Simulation summary

crystal & symmetry & method & result \\
\hline
PrGa2 & P6/mmm & r²SCAN & average Bader volume per Pr atom 22.6 Å^3; average Bader volume per Ga atom 23.1 Å^3 \\
Mn3Co & Cmcm & r²SCAN & average Bader volume per Mn atom 12.5 Å^3; average Bader volume per Co atom 13.9 Å^3 \\
tetragonal GaCrWO6 & No. 102 & r2SCAN+U & average Bader volume per Ga atom 6.9 Å^3; average Bader volume per Cr atom 7.7 Å^3; average Bader volume per W atom 8.4 Å^3; average Bader volume per O atom 11.7 Å^3 \\
orthorhombic Y2AgZn3 & No. 69 & r²SCAN & average Bader volume per Y atom 16.5 Å^3; average Bader volume per Ag atom 25.9 Å^3; average Bader volume per Zn atom 21.4 Å^3 \\
tetragonal Nb5Ga2As & No. 140 & r²SCAN & average Bader volume per Nb atom 16.2 Å^3; average Bader volume per Ga atom 16.3 Å^3; average Bader volume per As atom 20.3 Å^3 \\
triclinic C3H7N5O6 & No. 2 & r2SCAN+rVV10 & average Bader volume per C atom 5.0 Å^3; average Bader volume per H atom 2.0 Å^3; average Bader volume per O atom 16.2 Å^3; average Bader volume per N atom 12.0 Å^3 \\
triclinic vanadium(IV) oxide & No. 2 & r2SCAN+U & average Bader volume per V atom 7.7 Å^3; average Bader volume per O atom 13.8 Å^3 \\
GdOs2Al2B & P4/mmm & r²SCAN & average Bader volume per Gd atom 17.7 Å^3; average Bader volume per Os atom 24.3 Å^3; average Bader volume per Al atom 10.9 Å^3; average Bader volume per B atom 8.4 Å^3 \\
Sc4CoGa12 & Im-3m & r²SCAN & average Bader volume per Sc atom 11.5 Å^3; average Bader volume per Co atom 14.2 Å^3; average Bader volume per Ga atom 18.3 Å^3 \\
Cr5Si3 & I4/mcm & r²SCAN & average Bader volume per Cr atom 10.7 Å^3; average Bader volume per Si atom 14.8 Å^3 \\
orthorhombic Ta4Ge2C & No. 55 & r²SCAN & average Bader volume per Ta atom 14.9 Å^3; average Bader volume per Ge atom 19.2 Å^3; average Bader volume per C atom 11.3 Å^3 \\
orthorhombic MgZr3PdPt2In2 & No. 38 & r²SCAN & average Bader volume per Mg atom 5.8 Å^3; average Bader volume per Zr atom 15.1 Å^3; average Bader volume per Pd atom 25.1 Å^3; average Bader volume per Pt atom 28.4 Å^3; average Bader volume per In atom 20.3 Å^3 \\